Q: What does r2SCAN give for NiRh2Pt6 (C2/m)?
A: The resistivity times mean free path along worst axis is 8.83 ×10⁻¹⁶ Ω m² and the spin polarisation of current is -8 %.

Q: What does r2SCAN+U give for AgCoO2 (P63/mmc)?
A: The formation energy is -0.94 eV per atom.

Task: estimate the r2SCAN+rVV10 result for C15H13BrCl2N2O3 (P-1).
Answer: nearest neighbours (H–N) 1.02 Å, nearest neighbours (H–O) 1.05 Å, nearest neighbours (C–H) 1.08 Å, nearest neighbours (C–O) 1.22 Å, nearest neighbours (C–N) 1.34 Å and nearest neighbours (C–C) 1.38 Å

Task: estimate the r2SCAN result for La2Ni3Ru (R-3m).
Answer: wavelength (dip in reflectance) 520 nm and reflectance (dip in reflectance) 53 %